DFT results

r2SCAN predicts that Hf2Nb2C2PN (space group I4/mmm) (remark: doubtful: the cell and its end members may not have kept one structure) has an enthalpy of mixing ΔH_mix from the P4/mmm end members HfNbCN and HfNbCP of 56.10 meV/atom.